Computed values

compound & symmetry & system & theory & remark & result \\
\hline
C54 TiSi2 & Fddd & -0.8% biaxial strain in the (100) plane & PET-OMat-S (machine-learned potential) & - & energy difference ΔE with respect to the unstrained lattice 2.083 meV/atom; average in-plane stress (tensile positive) -2.965 GPa \\
ordered CuBS$_{1.5}$Se$_{0.5}$ & C2 & +1% (001) biaxial strain & r²SCAN & - & energy difference ΔE with respect to the unstrained lattice 1.919 meV/atom; average in-plane stress (tensile positive) 2.073 GPa \\
Al$_{3}$PSb$_{2}$ & P3m1 & uniaxially strained by -1.6% along [0001] & PET-OMAD-S (machine-learned potential) & - & energy difference ΔE with respect to the unstrained lattice 2.173 meV/atom; uniaxial stress (+ tensile, − compressive) -1.652 GPa \\
In$_{3}$Al$_{3}$NP$_{5}$ & P3m1 & uniaxially strained by +1.5% along [1$\bar{1}$00] & LDA & - & energy difference ΔE with respect to the unstrained lattice 1.426 meV/atom; uniaxial stress (+ tensile, − compressive) 1.582 GPa \\
NbTaV & Imma & [100]–[001] shear strain: +1.5% & SevenNet-l3i5 (machine-learned potential) & - & energy difference ΔE with respect to the unstrained lattice 0.284 meV/atom; shearing stress 0.355 GPa \\
Rb$_{2}$ZrCl$_{6}$ & R$\bar{3}$ & +2.4% (11$\bar{2}$0) biaxial strain & PET-MAD-S 1.6+D3(BJ) (machine-learned potential) & - & energy difference ΔE with respect to the unstrained lattice 2.289 meV/atom; average in-plane stress (tensile positive) 0.539 GPa \\
H$_{6}$O$_{2}$ICl & R3m & -3% (0001) biaxial strain & PET-MAD-S 1.6+D3(BJ) (machine-learned potential) & - & energy difference ΔE with respect to the unstrained lattice 2.423 meV/atom; average in-plane stress (tensile positive) -0.837 GPa \\
wurtzite BeS & - & ε$_{biax}$ = +2% in the (0001) plane, all other strains zero & PBEsol & - & energy difference ΔE with respect to the unstrained lattice 8.264 meV/atom; average in-plane stress (tensile positive) 4.559 GPa \\
TaNbCuAl$_{3}$ & R3m & under uniaxial strain of +2% in the [1$\bar{1}$00] direction, other dimensions fixed & HISS & - & energy difference ΔE with respect to the unstrained lattice 6.182 meV/atom; uniaxial stress (+ tensile, − compressive) 6.493 GPa \\
CuIn$_{3}$Sb$_{2}$Te$_{2}$ & P$\bar{4}$m2 & uniaxially strained by -1% along [100] & r²SCAN & - & energy difference ΔE with respect to the unstrained lattice 0.621 meV/atom; uniaxial stress (+ tensile, − compressive) -0.609 GPa \\
TlCoCl$_{3}$ & P6$_{3}$/mmc & -2.4% (10$\bar{1}$0) biaxial strain & r²SCAN & doubtful: the cells may be in different spin or electronic states, so their differences needn't come from the stated change & energy difference ΔE with respect to the unstrained lattice 2.796 meV/atom; average in-plane stress (tensile positive) -1.045 GPa \\
TiAuGa & F$\bar{4}$3m & ε$_{biax}$ = -3.6% in the (001) plane, all other strains zero & PBEsol & - & energy difference ΔE with respect to the unstrained lattice 46.62 meV/atom; average in-plane stress (tensile positive) -12.34 GPa \\
PbSnSeS & Pmm2 & +2% (100) biaxial strain & AM05 & - & energy difference ΔE with respect to the unstrained lattice 5.482 meV/atom; average in-plane stress (tensile positive) 1.632 GPa \\
B$_{3}$N$_{2}$P & I$\bar{4}$m2 & -1.5% (110) biaxial strain & PET-MAD-S 1.6 (machine-learned potential) & - & energy difference ΔE with respect to the unstrained lattice 7.051 meV/atom; average in-plane stress (tensile positive) -10.11 GPa \\
HfSn$_{4}$S$_{6}$Se$_{4}$ & P3m1 & ε$_{biax}$ = +1.5% in the (0001) plane, all other strains zero & PET-OMat-S+D3(BJ) (machine-learned potential) & - & energy difference ΔE with respect to the unstrained lattice 4.905 meV/atom; average in-plane stress (tensile positive) 2.137 GPa \\
Bi$_{2}$SiO$_{5}$ & Cmc2$_{1}$ & -1% (100) biaxial strain & PBEsol & - & energy difference ΔE with respect to the unstrained lattice 1.291 meV/atom; average in-plane stress (tensile positive) -1.512 GPa \\
ordered BaTeSe$_{0.5}$S$_{0.5}$ & P1 & ε$_{biax}$ = +2.4% in the (001) plane, all other strains zero & PBEsol & - & energy difference ΔE with respect to the unstrained lattice 9.995 meV/atom; average in-plane stress (tensile positive) 1.750 GPa \\
B2 TiCo & - & [001]–[110] shear strain: +2.25% & MEAM (force field) & - & energy difference ΔE with respect to the unstrained lattice 2.466 meV/atom; shearing stress 2.817 GPa \\
Na$_{3}$TeF & Pm$\bar{3}$m & uniaxially strained by +3.6% along [111] & r²SCAN & - & energy difference ΔE with respect to the unstrained lattice 4.373 meV/atom; uniaxial stress (+ tensile, − compressive) 1.883 GPa \\
Mg$_{2}$GeO$_{4}$ & Imma & under uniaxial strain of +2% in the [001] direction, other dimensions fixed & r²SCAN & - & energy difference ΔE with respect to the unstrained lattice 2.992 meV/atom; uniaxial stress (+ tensile, − compressive) 4.556 GPa \\
hexagonal delafossite YCuO$_{2}$ & - & +0.5% (0001) biaxial strain & PBEsol & - & energy difference ΔE with respect to the unstrained lattice 0.455 meV/atom; average in-plane stress (tensile positive) 0.964 GPa \\
IO$_{2}$F & Cc & +3% (010) biaxial strain & r2SCAN+D3(BJ) & doubtful: it relaxed to a cell whose proportions differ from the given one's by over 8% & energy difference ΔE with respect to the unstrained lattice 3.225 meV/atom; average in-plane stress (tensile positive) 1.039 GPa \\
Au$_{3}$Cu$_{5}$ & Cmmm & ε$_{biax}$ = +2.4% in the (001) plane, all other strains zero & EAM (force field) & - & energy difference ΔE with respect to the unstrained lattice 19.67 meV/atom; average in-plane stress (tensile positive) 9.032 GPa \\
wurtzite BeO & P6$_{3}$mc & [11$\bar{2}$0]–[0001] shear strain: +1.8% & PBEsol & - & energy difference ΔE with respect to the unstrained lattice 0.957 meV/atom; shearing stress 2.463 GPa \\
zircon-type HfSiO$_{4}$ & - & -3% (001) biaxial strain & r²SCAN & - & energy difference ΔE with respect to the unstrained lattice 27.71 meV/atom; average in-plane stress (tensile positive) -14.41 GPa \\
Ga$_{2}$Se$_{2}$Te & I4$_{1}$md & uniaxially strained by -0.5% along [001] & AM05 & - & energy difference ΔE with respect to the unstrained lattice 0.119 meV/atom; uniaxial stress (+ tensile, − compressive) -0.177 GPa \\
CaNiF$_{6}$ & R$\bar{3}$ & uniaxially strained by +4.5% along [1$\bar{1}$00] & OFR2 & - & energy difference ΔE with respect to the unstrained lattice 1.019 meV/atom; uniaxial stress (+ tensile, − compressive) 0.924 GPa \\
wurtzite GaP & P6$_{3}$mc & +1.5% (11$\bar{2}$0) biaxial strain & r²SCAN & - & energy difference ΔE with respect to the unstrained lattice 5.503 meV/atom; average in-plane stress (tensile positive) 2.849 GPa \\
YWN$_{3}$ & R3c & under uniaxial strain of -3% in the [11$\bar{2}$0] direction, other dimensions fixed & r²SCAN & - & energy difference ΔE with respect to the unstrained lattice 13.94 meV/atom; uniaxial stress (+ tensile, − compressive) -12.48 GPa \\
Hg2Zn3S2Te3 & R3m & +1% biaxial strain in the (10-10) plane, other dimensions held & PET-OMat-S (machine-learned potential) & - & energy difference ΔE with respect to the unstrained lattice 1.777 meV/atom; average in-plane stress (tensile positive) 0.991 GPa \\
SnSe$_{2}$ & I$\bar{4}$2d & uniaxially strained by -4.5% along [110] & vdW-DF2 & doubtful: it relaxed to a cell whose proportions differ from the given one's by over 8% & energy difference ΔE with respect to the unstrained lattice 5.568 meV/atom; uniaxial stress (+ tensile, − compressive) -0.787 GPa \\
ordered In$_{0.2}$Ga$_{0.2}$Al$_{0.6}$P & Imm2 & +1% (001) biaxial strain & r²SCAN & - & energy difference ΔE with respect to the unstrained lattice 1.716 meV/atom; average in-plane stress (tensile positive) 1.268 GPa \\